Calculated properties

1. diamond (carbon), defect pair of a substitutional tin atom and a substitutional oxygen atom, charge +1, spin 1/2, about Cs symmetry, nucleus: C with 4 C at 1.49 to 1.55 Å, 1.49 Å from the atom with the most spin, mean of 2 alike: HSE06 hybrid DFT isotropic ¹³C hyperfine coupling a -24.1 MHz, axial ¹³C hyperfine coupling b (A∥ = a + 2b) 1.93 MHz, net spin on the atom (in its Voronoi cell) 0.004 electrons, net s spin on the atom (in its PAW sphere) -0.004 electrons, net p spin on the atom (in its PAW sphere) -0.011 electrons
2. 3C-silicon carbide (space group F-43m), silver dopant on a silicon site, 3C polytype, charge -1, spin 1, about C3v symmetry, nucleus: C with 4 Si at 1.87 to 1.90 Å, 2.92 Å from the atom with the most spin, mean of 6 alike: HSE06 hybrid DFT isotropic ¹³C hyperfine coupling a 8.19 MHz, axial ¹³C hyperfine coupling b (A∥ = a + 2b) 1.88 MHz, net spin on the atom (in its Voronoi cell) 0.034 electrons, net s spin on the atom (in its PAW sphere) 0.003 electrons, net p spin on the atom (in its PAW sphere) 0.019 electrons